First-principles data

r2SCAN gives Hg2Zn8S2Te5Se3 (space group C2) a theoretical energy band gap of 1.0 eV. PBEsol predicts that Co substituting for Mg in Mg2Si (space group Fm-3m) (1 in 16) has an a of 6.251 Å, an average bond length at the dopant site (4 nearest neighbors) of 2.478 Å and a lattice volume change on a per-atom basis of -3.487 %. PBEsol gives a slab model of the (100) surface of Au2Ag12In5 (thickness ≈ 13 Å, indices referred to the ordered cell) a workfunction of 4.3 eV. PBEsol predicts that a neutral Mn-site vacancy (VMn) (12-fold site) in LaMn12 (space group I4/mmm) (in the manganese-rich limit, using a cell of 26 atoms) (remark: doubtful) has a formation energy of 1.6 eV.